DFT results

formula  theory  formation enthalpy [eV per atom]
CaCu5-type YbCu5  r²SCAN  -0.2